crystal, symmetry, system, method, remark, formation energy [eV]
Cd2 Hg2 S5 Zn1, Cm, "neutral Cd monovacancy (site 1 of 2), relative to the pure elements, supercell of 50 atoms", SCAN+rVV10, doubtful: it includes the strain energy of another functional's geometry, 3.92
InGa3P3As, Amm2, "neutral As vacancy, 32-atom cell, from the pure elements", DFT (PBEsol), -, 3.34
Cu1 Ga2 Hf6, P-62m, "neutral Ga monovacancy, relative to the pure elements, supercell of 27 atoms", r2SCAN-L, doubtful: it includes the strain energy of another functional's geometry, 3.21
Al6 In1 N8 Sc1, P3m1, "neutral Al monovacancy (site 3 of 6), relative to the pure elements, supercell of 48 atoms", DFT (PBEsol), -, 9.22
Au1 Nb1 Pd14, P4/mmm, "neutral Nb antisite on the Pd site (site 2 of 5), relative to the pure elements, supercell of 32 atoms", hybrid DFT (HSE06), doubtful: it includes the strain energy of another functional's geometry, -1.72
Ga3 Pd1 Pt4 Sr2, P-4m2, "neutral Sr monovacancy, relative to the pure elements, supercell of 30 atoms", hybrid DFT (HSE06), doubtful: it includes the strain energy of another functional's geometry, 3.40
W4MoS10, R3m, "neutral S vacancy (site 6 of 10), 45-atom cell, from the pure elements", rVV10, -, 2.99
As3 Rb2, Fmmm, "neutral Rb monovacancy (10-fold site), 30-site supercell, μ_As at the As-rich limit", DFT (r2SCAN), -, 0.83
Cl5 Rb2 S1 Ta1, I4mm, "neutral Rb monovacancy, relative to the pure elements, supercell of 36 atoms", DFT (r2SCAN), -, 5.34
Ag1 Al1 Cr4 S8, F-43m, "neutral interstitial Ag, relative to the pure elements, supercell of 28 atoms", DFT (LDA), not the ground state; doubtful: it includes the strain energy of another functional's geometry, 1.86
Bi2Sb2Se3Te3, C2/m, "neutral F interstitial, 30-atom cell, from the pure elements", PBEsol+D3(BJ), doubtful: it includes the strain energy of another functional's geometry, -2.01
As2 In3 Sb1, P-3m1, "neutral interstitial Sb, relative to the pure elements, supercell of 24 atoms", DFT (LDA), -, 1.64
Ba2 Ga4 Pd1 Zn3, P-4m2, "neutral Ga monovacancy (site 2 of 3), relative to the pure elements, supercell of 30 atoms", SevenNet-l3i5 (machine-learned potential), -, 0.83
SrRh2B2N, I4/mmm, "neutral B-on-N antisite, 30-atom cell, from the pure elements", DFT (r2SCAN), -, 3.22
Ba3Ca3As2P4, P-62m, "neutral Ba vacancy, 36-atom cell, from the pure elements", PBEsol+D3(BJ), doubtful: it includes the strain energy of another functional's geometry, 4.67
Cr1 Pd14 Te1, P4/mmm, "neutral Te antisite on the Pd site (site 3 of 5), relative to the pure elements, supercell of 32 atoms", rMS-RPBEl, doubtful: it includes the strain energy of another functional's geometry, -1.36
Ti2Cu3Al, P63/mmc, "neutral Al-on-Ti antisite, 36-atom cell, from the pure elements", SOGGA, doubtful: it includes the strain energy of another functional's geometry, -0.23
Co1 Ga1 Mn1 Ru1, F-43m, "neutral Co antisite on the Mn site, relative to the pure elements, supercell of 32 atoms", r2SCAN+rVV10, -, 0.55
La3Rh2Pt7, C2/m, "neutral Pt vacancy (6-fold site), 36-atom cell, from the pure elements", hybrid DFT (HSE06), doubtful: it includes the strain energy of another functional's geometry, 2.33
Mg2RhIn3, Pmma, "neutral Mg vacancy (10-fold site), 24-atom cell, from the pure elements", DFT (PBEsol), -, 1.28
In1 La2 Pd2, P4/mbm, "neutral La monovacancy, relative to the pure elements, supercell of 30 atoms", vdW-DF, doubtful: it includes the strain energy of another functional's geometry, 2.64
C1 Ge7, P-43m, "neutral Ge monovacancy (next to 4 Ge), 32-site supercell, μ_C at the C-rich limit", optB88-vdW, doubtful: it includes the strain energy of another functional's geometry, 0.87
Pt2 Se2 Y7, Imm2, "neutral Y monovacancy (next to 2 Pt and 2 Se), relative to the pure elements, supercell of 33 atoms", hybrid DFT (HSE06), doubtful: it includes the strain energy of another functional's geometry, 2.76
Mo2 Ni1 Ru1 Si2, R3m, "neutral Si monovacancy (10-fold site), relative to the pure elements, supercell of 24 atoms", DFT (PBEsol), -, 2.70
B2 ScPd, -, "neutral interstitial O atom, 32-site supercell, μ_Sc at the Sc-rich limit", vdW-DF2, doubtful: it includes the strain energy of another functional's geometry, -3.51
Mg4 O8 Si1 Sn1, P3m1, "neutral O monovacancy (site 3 of 4), relative to the pure elements, supercell of 42 atoms", hybrid DFT (HSE06), -, 6.35
Nb1 Te4 W1, P-3m1, "neutral Te monovacancy (site 4 of 4), relative to the pure elements, supercell of 48 atoms", rVV10, -, 1.74
Mg3 Mn1 O4, Cmmm, "neutral Mn monovacancy, relative to the pure elements, supercell of 32 atoms", DFT (r2SCAN), -, 2.03
Al4 As2 Ga1 Sb3, P1, "neutral interstitial O atom, relative to the pure elements, supercell of 40 atoms", DFT (r2SCAN), -, -1.47
ordered Ge0.875Si0.125, P-4m2, "neutral interstitial Si, 32-site supercell, μ_Si at the Si-rich limit", AM05, doubtful, 3.27
Cu1 S8 Sc4 Y1, R3m, "neutral S monovacancy (next to 4 Sc), relative to the pure elements, supercell of 28 atoms", SCAN+rVV10, doubtful: it includes the strain energy of another functional's geometry, 5.04
Au4 Ba3 La1, P4/mmm, "neutral Au antisite on the La site, relative to the pure elements, supercell of 32 atoms", MS1, doubtful: it includes the strain energy of another functional's geometry, 1.97